First-principles data

## TiAl2 (space group Pmmn), (010) surface, 5.6 Å film
r2SCAN meta-GGA results
electron work function: 3.99 eV

## Ti3SiN2 (space group P63/mmc), Al substituting for Si, 1 in 8
HSE06 hybrid DFT results
density of states N(E) averaged over approximately E_F ± 0.4 eV: 0.261 states/eV per atom

## monoclinic Ag2Ga2S3O (space group C2)
HSE06 hybrid DFT results
average volume per atom: 19.6 A^3/atom

## rhombohedral CoAgCu5 (11-20) surface (space group R3m), 6.5-Å-thick slab
DFT-LDA results
electron work function: 4.52 eV

## D03 Fe3Ga, Fe-site Si (next to 8 Fe), 8.33% Si substitution
TM results
density of states N(E) averaged over approximately E_F ± 0.4 eV: 0.925 states/eV per atom
spin polarization P close to the Fermi level: -27.71 %
total spin magnetic moment of the cell: 19.48 Bohr magnetons
largest local magnetic moment (spin contribution): 2.503 Bohr magnetons

## orthorhombic CoPS (space group Pca21), Co-site Ni, 1 out of 8
r2SCAN meta-GGA results
a-axis lattice constant: 5.414 Å
lattice parameter b: 5.437 Å
cell parameter along the c axis: 5.406 Å
⟨d⟩ from the doped site to its 6 NNs: 2.297 Å
ΔV/V (per-atom volumes): 0.801 %

## monoclinic NbWTe4 (space group Cm)
DFT-LDA results
remark: doubtful: it includes the strain energy of another functional's geometry
ΔH_f: -0.22 eV per atom

## orthorhombic VPt5Ni6 (space group Immm), neutral Ni monovacancy (next to 4 Ni, 6 Pt and 2 V), periodic cell with 36 atoms
HSE06 hybrid DFT results
density of states N(E) averaged over approximately E_F ± 0.4 eV: 0.738 states/eV per atom

## cubic Ge7C (space group P-43m)
r2SCAN meta-GGA results
density of states N(E) averaged over approximately E_F ± 0.4 eV: 0.088 states/eV per atom
G_H: 59.43 GPa
E_VRH: 144.6 GPa
mixing energy relative to C and Ge in the Fd-3m structure: 304.8 meV atom⁻¹
ν (Hill average): 0.216
empirical-model Hv: 8.974 GPa

## monoclinic Al6P5Sb (100) surface (space group C2), 17.7-Å-thick slab
PBEsol+D3(BJ) results
CBM depth below vacuum: 4.54 eV

## CaNi2SiAs (space group I4mm), (100) surface, 4.0 Å film
HSE06 hybrid DFT results
density of states N(E) averaged over approximately E_F ± 0.2 eV: 0.482 states/eV per atom

## tetragonal Sc3Co2Ga (space group P4/mmm), neutral Sc-on-Ga antisite, periodic cell with 24 atoms
DFT (PBEsol) results
density of states N(E) averaged over approximately E_F ± 0.4 eV: 0.758 states/eV per atom
spin polarization P close to the Fermi level: 7.91 %
largest local magnetic moment (spin contribution): 0.500 Bohr magnetons

## orthorhombic Ga5N2P2As (100) surface (space group Imm2), 7.3-Å-thick slab
HSE06 hybrid DFT results
theoretical E_g (direct): 1.127 eV

## orthorhombic MnB4 (010) surface (space group Pnnm), 16.0-Å-thick slab
DFT (PBEsol) results
density of states N(E) averaged over approximately E_F ± 0.2 eV: 0.249 states/eV per atom
largest local magnetic moment (spin contribution): 0.541 Bohr magnetons

## VNICl3, freestanding sheet
HISS results
CBM depth below vacuum: 4.73 eV

## tetragonal Fe4Pt5 (space group I4/mmm)
r2SCAN meta-GGA results
density of states N(E) averaged over approximately E_F ± 0.2 eV: 0.788 states/eV per atom
spin polarization P close to the Fermi level: -55.92 %
largest local magnetic moment (spin contribution): 3.343 Bohr magnetons

## tetragonal FePt4Ni3 (100) surface (space group I4/mmm), 5.7-Å-thick slab
HSE06 hybrid DFT results
electron work function: 4.79 eV

## Mg4Pt2GaGe (space group P-6m2), (11-20) surface, 6.5 Å film
DFT (PBEsol) results
electron work function: 4.12 eV

## monoclinic Ba6NO3F2 (space group C2/m), Ba-site K (site 2 of 2), 1 out of 18
BEEF-vdW results
density of states N(E) averaged over approximately E_F ± 0.4 eV: 0.167 states/eV per atom

## orthorhombic Cs2PtCl2Br2 (space group Pmm2), neutral Pt-on-Br antisite, periodic cell with 28 atoms
r²SCAN+D3(BJ)-ATM results
remark: doubtful
theoretical widest DOS gap near the Fermi level E_F: 0.856 eV

## rhombohedral Rb4SSe (11-20) surface (space group R-3m), 5.5-Å-thick slab
HSE06 hybrid DFT results
E_surf: 0.20 J/m²

## tetragonal YCu4Al2 (space group I4/mmm)
MS2 results
density of states N(E) averaged over approximately E_F ± 0.4 eV: 0.358 states/eV per atom

## HfZrS2Te2, freestanding sheet
DFT (PBEsol) results
remark: doubtful
electron work function: 5.07 eV

## trigonal CsHgBiF6 (space group P312), neutral F interstitial, periodic cell with 27 atoms
HLE16 results
total spin magnetic moment of the cell: 1 Bohr magnetons
largest local magnetic moment (spin contribution): 0.223 Bohr magnetons

## tetragonal TaWMoSi6 (110) surface (space group I4mm), 9.1-Å-thick slab
PET-MAD-S 1.6 (machine-learned potential) results
E_surf: 2.25 J/m²

## orthorhombic RuNiCu (010) surface (space group Imm2), 3.6-Å-thick slab
DFT-LDA results
theoretical band gap E_g: 0.00 eV

## cubic NbIr7 (space group Fm-3m), Ir-site Ru (next to 12 Ir), 1 out of 28
r2SCAN meta-GGA results
remark: doubtful
substitution energy: -0.26 eV

## orthorhombic Ta5VRhNi (space group Pmm2)
AM05 results
theoretical band gap E_g: 0.00 eV

## monoclinic Ca2Zn3Al (space group Cm)
DFT-LDA results
density of states N(E) averaged over approximately E_F ± 0.4 eV: 0.503 states/eV per atom

## Mn (space group P63/mmc), (0001) surface, 5.9 Å film
r2SCAN meta-GGA results
E_surf: 3.08 J/m²

## Pt3Au (space group C2/m), Ag substituting for Au, 1 in 9
r2SCAN meta-GGA results
density of states N(E) averaged over approximately E_F ± 0.4 eV: 1.101 states/eV per atom

## TaZn8 (space group I4/mmm)
DFT (PBEsol) results
density of states N(E) averaged over approximately E_F ± 0.2 eV: 0.392 states/eV per atom